First-principles data

hexagonal Sc2Cd in P6_3/mmc by r²SCAN -> density 4.923 g/cm³, mean distance to the nearest neighbour 2.977 Å, lattice constant a 4.961 Å, lattice constant c 6.402 Å, mean distance from the Cd site to its 11 nearest neighbours 3.153 Å
trigonal Y2N in P-3m1 by WC -> formation energy -1.17 eV/atom
hexagonal ZrSi2 in P6/mmm by HSE06 -> calculated band gap 0.00 eV; vs experiment: ZrSi2 (phase not stated): band gap 0 eV (metallic, no gap)
tetragonal ordered Si2.5Ge0.5C2 in I-4 by r²SCAN (remark: doubtful) -> mean electron effective mass 0.26 m_e
Cd3In3P3SeS2 in Cm by PBEsol (remark: doubtful) -> static dielectric constant 12.5
orthorhombic IrCuAl2 in Cmme by r²SCAN (remark: doubtful) -> electron-phonon coupling constant λ 0.193, electrons' mean free path at 300 K 59.27 nm
tetragonal SrRu2Ge2 in I4/mmm by r²SCAN -> volume 19.3 Å³/atom
tetragonal HfIr in P4/mmm by PBEsol -> lowest optical phonon at the zone centre (negative if imaginary) 128.8 cm⁻¹
trigonal KPtO6I in P312, +0.75% (11-20) biaxial strain by r²SCAN0 -> calculated smallest direct gap 4.899 eV
tetragonal RbK2ReO4 in I-4 by PBEsol -> volume 19.2 Å³/atom
dolomite-type BaB2SnO6, -0.5% (0001) biaxial strain by r²SCAN -> energy relative to the unstrained cell 0.389 meV/atom, mean in-plane stress, positive in tension -0.993 GPa
monoclinic Na2Ag2Br3I in C2 by PET-OMat-S (machine-learned potential) -> bulk modulus 18 GPa
Cu2In in Cmcm, +1.5% biaxial strain in the (001) plane by r²SCAN -> density of states within about 0.2 eV of the Fermi level 0.268 states/eV per atom, energy relative to the unstrained cell 1.820 meV/atom, mean in-plane stress, positive in tension 1.419 GPa
monoclinic ZrPt2S4Se2 in Cm by r²SCAN+rVV10 (remark: doubtful: the cells may differ in a second way, such as a distortion that only some of them made, so their differences needn't come from the stated change) -> hole mass (harmonic mean over directions) 1.691 m_e, highest zone-centre vibration of the computed cell 361.4 cm⁻¹
LaMnAsO6 in P312 by r²SCAN -> mean electron effective mass 1.23 m_e
cubic FeTaF6 in Fm-3m by CHGNet 0.3.0 (machine-learned potential) -> lowest optical phonon at the zone centre (negative if imaginary) -55.23 cm⁻¹